PBEsol predicts that a V_{W}[0] center in ordered Mo₀.₅W₀.₅O₃ (space group P4mm) (supercell size: 32 atoms) has a M_tot per cell of 0.000 Bohr magnetons and a largest atomic spin magnetic moment of 0.000 Bohr magnetons.

PBE predicts that an Ag_{Ti} center in rutile TiO₂ (space group P4₂/mnm) (sublattice concentration 1/16) has a M_tot per cell of 1 Bohr magnetons and a largest atomic spin magnetic moment of 0.314 Bohr magnetons.

PBE+D3(BJ) predicts that an In_{Sn} center in a sheet of S2 Sn1 Zn1 (25% In doping) (remark: doubtful: the moment doesn't fit the electron count, so bands are partly filled on this k-mesh) has a M_tot per cell of 0.875 Bohr magnetons and a largest atomic spin magnetic moment of 0.235 Bohr magnetons.

PBE+U predicts that V substituting for Ga in GaF3 (space group R-3c) (1 in 8) has a M_tot per cell of 2 Bohr magnetons and a largest atomic spin magnetic moment of 1.889 Bohr magnetons.

LDA predicts that a V_{P}[0] center (site 3 of 8) in ordered In₀.₇₅Ga₀.₂₅P (space group P3m1) (supercell size: 48 atoms) (remark: doubtful) has a M_tot per cell of 0.380 Bohr magnetons and a largest atomic spin magnetic moment of 0.108 Bohr magnetons.

PBEsol gives a S_{N} center (5-fold site) in Mg3 N3 V1 (space group Cmcm) (sublattice concentration 1/12) a M_tot per cell of 0.968 Bohr magnetons and a largest atomic spin magnetic moment of 0.637 Bohr magnetons.

HSE06 predicts that a Br_{Se} center (next to 1 Mg and 3 Zn) in ordered Mg₀.₅Zn₀.₅Se (space group P3m1) (-0.8% (0001) epitaxial strain, dopant fraction 1/18) (remark: doubtful) has a M_tot per cell of 1 Bohr magnetons.

vdW-DF-cx gives Ga substituting for Sn in Ba2ZrSnO6 (space group P4/mmm) (1 in 4) (remark: doubtful) a M_tot per cell of 0.001 Bohr magnetons and a largest atomic spin magnetic moment of 0.000 Bohr magnetons.

r2SCAN+D3(BJ) predicts that a V_{As}[0] center (next to 2 B and 2 Ga) in Al2 As5 B2 Ga1 (space group Imm2) (supercell size: 50 atoms) has a M_tot per cell of 1 Bohr magnetons and a largest atomic spin magnetic moment of 0.194 Bohr magnetons.

PBE predicts that a neutral Sc vacancy (site 2 of 2) in Sc2ZnGeO6 (space group R3) (40-atom cell) (remark: doubtful) has a M_tot per cell of 1 Bohr magnetons.

SCAN gives a V_{O}[0] center (next to 3 Mg and 1 Ti) in inverse spinel Mg₂TiO₄ (space group Imma) (supercell size: 28 atoms) (remark: doubtful: the moment doesn't fit the electron count, so bands are partly filled on this k-mesh) a M_tot per cell of 1.811 Bohr magnetons and a largest atomic spin magnetic moment of 0.337 Bohr magnetons.

PBEsol gives I substituting for S in sulvanite-type Cu3TaS4 (space group P-43m) (1 in 16) (remark: doubtful: the moment doesn't fit the electron count, so bands are partly filled on this k-mesh) a M_tot per cell of 0.563 Bohr magnetons and a largest atomic spin magnetic moment of 0.128 Bohr magnetons.